DFT results

Crystal	Space group	System	Functional	Result
skutterudite Rh2Ge3S3	-	temperature: 300, mass of: Rh, mass: 300.0	Boltzmann equation in r2SCAN, with Rh's mass set to 300	r2SCAN Boltzmann-transport lattice thermal conductivity κ_lat at 300 K, averaged over x, y and z, with the mass of one element artificially changed 13.27 W/m-K; largest principal value of the r2SCAN BTE lattice thermal conductivity tensor at 300 K with the mass of one element artificially altered 13.63 W/m-K; lattice thermal conductivity along the least conductive direction at 300 K (BTE, r2SCAN, one element's atomic mass modified) 13.09 W/m-K; κ_L,max/κ_L,min at 300 K (r²SCAN, BTE, mass of one element modified) 1.04; direction-averaged κ_L at 300 K without isotope scattering (r2SCAN phonon BTE, modified atomic mass for one element) 13.37 W/m-K; mean relative phonon linewidth at 300 K (BTE, r2SCAN, one element's mass changed) 0.60 %
Sr2ZnS3	Pnma, no. 62	-	DD-r2SCANH with spin-orbit coupling	smallest vertical gap relative to the band gap E_g, both from DD-r2SCANH 0.00 eV
CaHo2Zn3	P4/mmm, no. 123	-	DFT-r2SCAN	r2SCAN resistivity of a square wire of width 8 nm at 300 K, including any spin-orbit correction 50.2 uOhm cm; electron transport relaxation time τ_tr at 300 K (Drude model, r2SCAN, incl. any SOC correction) 7.1 fs; phonon-limited resistivity at 77 K from the Ziman formula (r2SCAN, including any spin-orbit correction) 8.68 uOhm cm; bare plasma frequency from the r2SCAN functional, after any correction for spin-orbit effects 4.02 eV; d ln ρ_e-ph/dT at T = 300 K (r2SCAN, SOC-corrected where applicable) 0.346 % per K; resistivity anisotropy ρ_max/ρ_min (r2SCAN, with any spin-orbit correction) 1.31
Mg2CdZnS4	Pmn21, no. 31	-	r2SCAN+rVV10	B_0 66 GPa